crystal & case & theory & remark & recoil ejection threshold for Hf leaving as HfFO(OH)$_2$ [eV] \\
\hline
hydroxylated monoclinic HfO2(001), with 7.6 bridging OH per nm², then modified (added HF: 0.9 per nm²) & recoil ejection of HfF from the surface, kick along the outward normal to the group HfF as a whole, which has 6 Hf-O bonds to the surface and whose Hf lies 1.90 Å below the highest atom, 1.06 nm² cell at 0 K & r²SCAN molecular dynamics & not checked against measurements; it probably comes clear as an ion, and the cost of making it neutral is counted; may be off, as the trajectory didn't conserve energy well; it passes close to another atom; the threshold for a recoil of one of its atoms alone could be quite different & 17.7 \\